Simulation summary

Nb5W2 [I4/mmm], neutral missing Nb atom (site 1 of 3), supercell of 35 atoms, under tungsten-rich conditions | DFT (PBEsol) | E_form 3.08 eV
Pt3Au2Cu4 [C2/m] | PET-MAD-S 1.6 (machine-learned potential) | formation energy per atom -0.08 eV atom⁻¹
ScPdSi [P31m] | DFT (PBEsol) | density of states within about 0.4 eV of the Fermi energy 0.534 states/eV per atom
TiNi3Si4 [Pm], neutral Ni antisite on the Ti site, vs. pure elements, 32 atoms/cell | DFT (PBEsol) | E_form -0.19 eV
PtIn2, (101) film, about 11 Å thick, with Cd for the outermost In | HSE12 | E_vac − EF 4.33 eV
Cd6S2Se3Te [P31m], neutral Te-on-Se antisite, 36-atom cell | DSH | theoretical width of the largest electronic gap close to EF 2.209 eV | theoretical electronic gap between occupied and empty levels 2.209 eV
MgZnIn4Si2N8 [Amm2] | MS2 | harmonic average of the effective mass of holes over crystal directions 1.029 m0
TiIrPt2 [P4/mmm], Ni substituting for Pt, 1 in 16 | HSE06 hybrid DFT | ΔE_sub 0.70 eV
CsAuTe [Pmma] | r2SCAN meta-GGA | theoretical band-gap energy 1.47 eV
Cd2Ir2AlSn3 [Cm] | vdW-DF-C09 (remark: doubtful: it includes the strain energy of another functional's geometry) | formation energy per atom -0.20 eV atom⁻¹
TiTaNbRh(110) surface [P4mm], t_film = 6.7 Å | mBEEF | density of states within about 0.2 eV of the Fermi energy 1.298 states/eV per atom
BaMg2LaCo [P4/mmm] | vdW-DF-cx | density of states within about 0.4 eV of the Fermi energy 0.754 states/eV per atom
La2Ni4P3 [I-4m2], (100) surface, 3.9 Å film | MACE-MPA-0 (machine-learned potential) | surface formation energy 1.30 J m-2
Y4Ir7Ge6 [Im-3m], neutral Y antisite on the Ir site (4-fold site), vs. pure elements, 34 atoms/cell | PET-MAD-S 1.6 (machine-learned potential) | E_form 2.01 eV
RhBi4 [P4/nbm] | MACE-MPA-0 (machine-learned potential) | formation energy per atom -0.14 eV atom⁻¹
SrHOCl(11-20) surface [P6_3mc], t_film = 10.3 Å | SevenNet-0 (machine-learned potential) | surface formation energy 0.41 J m-2
TaCrAlC, slab cut parallel to the (10-10) plane, thickness: approx. 8 Å, indexing: ordered cell | HSE06 hybrid DFT | total magnetic moment per atom 0.58 μ_B/atom
ordered InP0.75As0.25 [Pmm2], neutral missing In atom (next to 1 As and 3 P), vs. pure elements, 32 atoms/cell | BEEF-vdW (remark: doubtful: it includes the strain energy of another functional's geometry) | E_form 3.66 eV
D024 ZrPt3 [P63/mmc], (0001) surface, 16.2 Å film | SG4 (remark: doubtful: it includes the strain energy of another functional's geometry) | surface formation energy 2.20 J m-2
Ba2ZnSi3 [Fmmm], Cu replacing Zn, 1-in-4 replacement | vdW-DF-cx | density of states within about 0.4 eV of the Fermi energy 0.411 states/eV per atom
ZnAlSiN3 [P1], Pb replacing Al, 1-in-6 replacement | HSE06 hybrid DFT (remark: doubtful: it includes the strain energy of another functional's geometry) | ΔE_sub 7.35 eV
Rh2PtSn [P4/mmm], neutral missing Rh atom, cell size N_atoms = 32 | DFT (PBEsol) | density of states within about 0.4 eV of the Fermi energy 0.889 states/eV per atom
cubic CaZrF6(001) surface [Fm-3m], t_film = 12.8 Å | WC (remark: doubtful: it includes the strain energy of another functional's geometry) | surface formation energy 0.29 J m-2
IrCo4 [I4/m] | PET-OMat-S (machine-learned potential) | c44 139.6 GPa | Poisson's ratio (Voigt–Reuss–Hill average) 0.212 | polycrystalline longitudinal sound velocity 4.659 km/s | speed of sound (shear waves, polycrystal) 2.816 km/s | θD from elastic constants 408.5 K